First-principles data

With DFT-r2SCAN, we obtain for Sc2FeGe2 (space group Pbam) an average Bader volume per Sc atom of 11.6 Å³, an average Bader volume per Fe atom of 18.2 Å³ and an average Bader volume per Ge atom of 22.8 Å³.

With DFT-r2SCAN, we obtain for Y3Mg2Ga (space group P-3m1) an average Bader volume per Y atom of 21.0 Å³, an average Bader volume per Mg atom of 26.0 Å³ and an average Bader volume per Ga atom of 38.6 Å³.

With DFT-r2SCAN, we obtain for La6RuRh2Pd (space group R3) an absorptive part of the interband relative permittivity at 3 eV of 16 and an absorptive part of the interband relative permittivity at 5 eV of 6.3.

Calculations on Mg4GaAl (space group Amm2) with DFT-r2SCAN yield an E_form of -0.03 eV per atom.

Calculations on SrRuAgP (space group P4/nmm) with DFT-r2SCAN yield an absorptive part of the interband relative permittivity at 3 eV of 7.6 and an absorptive part of the interband relative permittivity at 5 eV of 5.2.

Calculations on RhPt6Cu (space group C2/m) with DFT-r2SCAN yield a maximum ρλ over the transport axes of 9.01 ×10⁻¹⁶ Ω m² and a current spin polarization of 19 %.

With r2SCAN+U, we obtain for NaCo(CO3)(SO4) (space group P1) an electron effective mass for density of states calculations of 14 mₑ, an electron effective density of states (Nc) at 300 K of 1.3e+21 cm^-3, a splitting between the lowest CB and the next like-spin CB of 0.08 eV, a m_h of 13 mₑ, a hole DOS effective mass of 9.8 mₑ and an effective density of states in the valence band at 300 K of 7.7e+20 cm^-3.

With r2SCAN+rVV10, we obtain for Zr2VTe6 (space group C2/m) a d ln μ/d ln V of the magnetic moment μ of 0.14 and an incompressibility K of 28.6 GPa.